Simulation summary

A Li atom occupying a Zn lattice site complexed with Ga on the Zn site in indium gallium zinc oxide InGaZnO4 (P2/m, No. 10) (cation-ordered structure, lowest-energy configuration for each charge state) was studied in HSEsol (remark: not checked against measurements), where its ε(0/+) − E_v equals 0.14 eV, its ∂(ε(+1/0) − E_VBM)/∂P equals -23 meV/GPa and its pressure coefficient of E_C − ε(+1/0) equals 46 meV/GPa.

Na at an interstitial site in B-Nb2O5 was studied in HSE06 (remark: a lower state may be missing; a less sure level; may be too deep; the host's gap is unsure; this method missed its lab check), where its ε(0/+) − E_v equals 4.00 eV and its E_c − ε(0/+) equals 0.17 eV.

Within DD-RSH-CAM, a Ta atom occupying a B lattice site in hexagonal BN (remark: spin-orbit coupling matters here, and is left out; less sure for a partly filled d or f shell) is found to have an ε(+/2+) − E_v of 2.58 eV, an E_c − ε(+/2+) of 4.15 eV, an ε(0/+) − E_v of 3.80 eV, an E_c − ε(0/+) of 2.93 eV, an ε(-/0) − E_v of 5.22 eV and an E_c − ε(-/0) of 1.51 eV.

Within HSE06, substitutional Y–S vacancy complex, with Y at the W site, in freestanding monolayer 2H-WS2 (remark: a charge is only barely stable; such values missed their lab check) is found to have an ε(0/+) − E_v of 0.04 eV, an E_c − ε(0/+) of 2.32 eV and a (+1/0) charge transition level relative to the vacuum level of -6.07 eV.

A Pd atom occupying a Hf lattice site in monoclinic HfO2 (P2_1/c, No. 14) was studied in G0W0 from r²SCAN + r²SCAN relaxation energies (remark: less sure for a partly filled d or f shell; a charge may not be stable; the host's gap may be too narrow; not converged with the cell's size; not checked against measurements), where its ε(-/0) − E_v equals 2.44 eV and its ε(2-/-) − E_v equals 2.60 eV.

Within HSE06, a Zn atom occupying a Si lattice site in 4H-SiC (Wyckoff 2b site, 4-fold coordinated by C, mean neighbour distance 1.89 Å) (remark: a charge may not be stable; the host's gap may be too narrow) is found to have an ε(0/+) − E_v of 0.24 eV, an E_c − ε(0/+) of 2.90 eV, an ε(-/0) − E_v of 0.74 eV, an E_c − ε(-/0) of 2.40 eV, an ε(2-/-) − E_v of 1.24 eV and an E_c − ε(2-/-) of 1.90 eV.

Within HSE06, a Si atom occupying a Se lattice site in wurtzite CdSe (P6_3mc, No. 186) (remark: spin-orbit coupling matters here, and is left out) is found to have an ε(0/2+) − E_v of 0.82 eV, an E_c − ε(0/2+) of 0.77 eV, an ε(-/0) − E_v of 1.15 eV and an E_c − ε(-/0) of 0.43 eV.

Within HSE06, a Sn atom occupying a Se lattice site in 2H-MoSe2 is found to have an ε(-/0) − E_v of 0.62 eV, an E_c − ε(-/0) of 0.80 eV, an ε(2-/-) − E_v of 0.99 eV and an E_c − ε(2-/-) of 0.42 eV.

Within r²SCAN with HSE06 band edges, a Pt atom occupying an Al lattice site in ordered Ga0.125Al0.875N (Cm, No. 8) (atomically ordered alloy, substitution at the 2a Wyckoff site, 4 neighbouring N atoms, average site–N distance 1.90 Å) (remark: spin-orbit coupling matters here, and is left out; less sure for a partly filled d or f shell; the host's gap may be too narrow) is found to have an ε(+/2+) − E_v of 0.71 eV, an E_c − ε(+/2+) of 4.52 eV, an ε(0/+) − E_v of 1.66 eV, an E_c − ε(0/+) of 3.57 eV, an ε(-/0) − E_v of 2.92 eV and an E_c − ε(-/0) of 2.31 eV.

Within HSE06, a Ta atom occupying a Hf lattice site in 1T-HfS2 (remark: spin-orbit coupling matters here, and is left out; less sure for a partly filled d or f shell; a charge may not be stable; this method missed its lab check) is found to have an ε(0/+) − E_v of 1.48 eV, an E_c − ε(0/+) of 0.35 eV, an ε(-/0) − E_v of 1.71 eV and an E_c − ε(-/0) of 0.13 eV.

A Zn atom occupying a Si lattice site in Si2N2O (Cmc2_1, No. 36) (total magnetic moment 3 μB for q = +1 and 2 μB for q = 0, metastable configuration at q = 0) was studied in HISS (remark: the spin is unsure; this method missed its lab check), where its ε(0/+) − E_v equals 1.02 eV and its E_c − ε(0/+) equals 6.41 eV.

Ir on Si's site in α-quartz SiO2 (P3221) was studied in r²SCAN with HSE06 band edges (remark: spin-orbit coupling matters here, and is left out; less sure for a partly filled d or f shell; an unsure finite-size correction; a charge may not be stable; the host's gap may be too narrow), where its ε(3-/2-) − E_v equals 7.11 eV, its E_c − ε(3-/2-) equals 0.68 eV, its ε(4-/3-) − E_v equals 7.28 eV and its E_c − ε(4-/3-) equals 0.51 eV.